Computed values

According to SevenNet-0 (machine-learned potential), the (110) facet of Cu4ScZr3 [P4/mmm, tetragonal] (11.3 Å slab) has a surface energy of 1.31 J/m².